gaseous CF3OCF=CF2, name: perfluoro(methyl vinyl ether) by ωB97M-V without VV10//ωB97X-D3(BJ) -> molecular dipole moment 0.39 D, α_iso (static, electronic) 7.10 Å3
the reaction TiHCpCl2* → TiCpCl2* + H* on Al-terminated γ-TiAl(110) by harmonic transition-state theory on RPBE//rev-vdW-DF2 (remark: may include the slab's own magnetism; no saddle was found on the path) -> log10(k_f/s⁻¹) at 200 °C 12.9, log10(k_f/s⁻¹) at 300 °C 13.0, log10(k_f/s⁻¹) at 400 °C 13.1, log10(k_rev/s⁻¹) at 300 °C, per site at unit coverages 10.9
dissociative electron attachment to gas-phase TaF₅(C₂H₄) yielding F⁻ and TaF₄(C₂H₄) by PBE0-D3(BJ)//ωB97X-D3(BJ) (remark: not checked against measurements) -> thermodynamic threshold (T = 0 K) 2.20 eV
hydrogenated amorphous silicon nitride (SiN:H) with 20% H (modelled as Si44N62H26), one He atom by rev-vdW-DF2 on r2SCAN+rVV10 geometries (remark: not checked against measurements; the glass is a bond-switching model) -> median percolation barrier for permeation through 5 glass cells, each measured from the free gas 0.72 eV, median diffusion activation energy E_D (5 cells, maximum along the most favourable pathway through the glass, measured from the most stable site) 0.64 eV